First-principles data

formula  symmetry  method  mean distance from O to its 4 nearest neighbours [Å]  mean distance from S to its 4 nearest neighbours [Å]
Cd2Mg4S5O  Cm  DFT (r2SCAN)  2.138  2.472